Calculated properties

r²SCAN run on chlorine interstitial defect in amorphous In-Ga-Zn oxide of metal composition In:Ga:Zn = 1:3:6, EF = E_CBM, μ = ½E(Cl2) (remark: a learned potential made the glass; not checked against measurements) finished: standard deviation of the site-dependent formation energy for the charge state q = -1 = 0.25 eV
DD-PBE0 run on fluorine substituting for oxygen in amorphous indium gallium zinc oxide (In:Ga:Zn = 4:1:1), Fermi level at the CB minimum, reservoirs ½F2 and ½O2 (remark: a learned potential made the glass; not checked against measurements; the sites that gave a value needn't be typical; some sites trap no further electrons; some of its traps are shallow in r2SCAN, and may ionise in a larger cell) finished: standard deviation of the site-dependent formation energy for the charge state q = -1 = 0.75 eV
r²SCAN run on an O vacancy in amorphous In-Ga-Zn oxide (In:Ga:Zn = 4:2:3), Fermi level at the conduction band minimum, against ½O2 (remark: a learned potential made the glass; not checked against measurements; some of its traps are shallow in r2SCAN, and may ionise in a larger cell) finished: standard deviation of the site-dependent formation energy for the charge state q = 0 = 0.30 eV
r²SCAN run on interstitial O in amorphous In-Ga-O with an In/Ga atomic ratio of 3/1, EF = E_CBM, μ = ½E(O2) (remark: a learned potential made the glass; not checked against measurements, and a related check on crystals missed) finished: standard deviation of the site-dependent formation energy for the charge state q = 0 = 0.16 eV, standard deviation of the site-dependent formation energy for the charge state q = -2 = 0.28 eV